| Crystal | Space group | Theory | Volume [Å3/atom] |
|---|---|---|---|
| ScInSiGeO₇ | P1 | MACE-MPA-0 (machine-learned potential) | 12.7 |